Calculated properties

WSeTe (P-6m2)
functional: rev-vdW-DF2
lattice constant a: 3.415 Å
lattice constant c: 27.28 Å